Simulation summary

## Pt2GeSi (No. 123)
r²SCAN results
lowest q = 0 optical phonon frequency ν_opt (minus sign if imaginary): -70.10 cm^-1